Formula & Symmetry & System & Functional & Remark & Isotropic hyperfine interaction with the ²⁹Si nucleus [MHz] & Axial component b of the ²⁹Si hyperfine tensor (A∥ = a + 2b) [MHz] \\
\hline
4H-SiC & P6$_3$mc, no. 186 & silicon–carbon defect pair (Si$_\text{C}$–C$_\text{i}$), 4H polytype, charge +1, spin 1/2, on the quasi-cubic site of C, about Cs symmetry, nucleus: Si with 3 C at 1.85 to 1.87 Å and 1 Si at 2.18 Å, 2.93 Å from the atom with the most spin, mean of 2 alike & HSE06 & this charge is never the stable one; the isotropic part lacks core polarization & -56.3 & -6.10 \\